DFT results

bare Pd(111), surface Pd atom (bonded to H and 9 Pd; level with the adsorbate-free surface's top heavy atom; one of 2 alike) beside reacted B2H6 (split into B2H5 (on Pd) and H (on Pd)), coverage 0.95 per nm² by r2SCAN+rVV10 (remark: other products may be lower) -> Pd-H bond distance 1.76 Å, shortest Pd-Pd bond distance 2.69 Å, Pd-Pd bond length (max) 2.81 Å